DFT results

When the (001) face of tetragonal Ir₂NiO₆ in P4₂/mnm, tetragonal (18.5 Å film) is calculated with PBEsol (remark: doubtful), the net moment is 0.2 μB per atom.

When a freestanding sheet of orthorhombic InGaSe₃ in Cmc2₁, orthorhombic (1 layer) is calculated with HSE06+D3(BJ), the computed band gap is 2.2 eV.

When the (110) face of tetragonal Zr₄TiZn in P4/mmm, tetragonal (8.7 Å film) is calculated with PBEsol, the surface energy is 1.7 J/m².

When CaY5Ag3 in Amm2 is calculated with r2SCAN, the density is 5.366 g/cm³, the mean distance to the nearest neighbour is 2.938 Å, the lattice constant a is 5.008 Å, the lattice constant b is 13.15 Å, the lattice constant c is 7.598 Å and the mean distance from Ca to its 4 nearest neighbours is 3.043 Å.

We ran PBEsol on orthorhombic W₂SiC in Pmm2, orthorhombic and found that its volume is 13 Å³ per atom.

We ran HSE06 on Pb_In in rhombohedral ScInS₂ in R-3m, rhombohedral (1 in 7) and found that its computed gap between filled and empty levels is 0.000 eV.

We ran PBEsol+DMFT on Ge substituting for Co in Mn2CoGa in F-43m (1 in 8) and found that its largest lasting moment of a d shell in the paramagnet is 3.362 μB and its largest instantaneous moment of a d shell is 3.565 μB.

When Zr_Ti (3-fold site) in trigonal Hf₂Ti₃N₄ in P-3m1, trigonal (1 in 12) is calculated with r2SCAN, the lattice constant a is 3.110 Å, the lattice constant c is 12.49 Å, the mean distance from the doped site to its 3 nearest neighbours is 2.251 Å and the change in volume per atom is 1.365 %.

We ran WC on Bi_Si in orthorhombic ordered Si₀.₅Ge₀.₅ in Pmmn, orthorhombic (1 in 16) and found that its computed gap between filled and empty levels is 0.000 eV.

When the (010) face of orthorhombic W₂MoVO₈ in Cmm2, orthorhombic (6.8 Å film) is calculated with HSE06 (remark: doubtful: it includes the strain energy of another functional's geometry), the surface energy is 0.7 J/m².

We ran PBEsol on Ta_V in tetragonal Mg₂VNi₉ in P4/mmm, tetragonal (1 in 4) and found that its substitution energy is -0.5 eV.

We ran r2SCAN on tetragonal Ca₂Ag in I4/mmm, tetragonal and found that its energy of formation is -0.2 eV per atom.

We ran AM05 on the (100) face of monoclinic Zr₃Ta₂C₅ in C2/m, monoclinic (4.7 Å film) and found that its computed band gap is 0.0 eV.

We ran PET-OMat-S (machine-learned potential) on tetragonal ordered W₀.₅Mo₀.₅Pd₂ in P4/mmm, tetragonal (remark: without LO-TO splitting) and found that its top optical phonon is 219 cm⁻¹.

When cubic Sr₂TiOsO₆ in Fm-3m, cubic is calculated with r2SCAN, the density of states within about 0.4 eV of the Fermi level is 0.445 states/eV per atom.

When Ba2UCu2S5 in C2/m is calculated with PBEsol, the largest spin moment on one atom is 1.748 μB.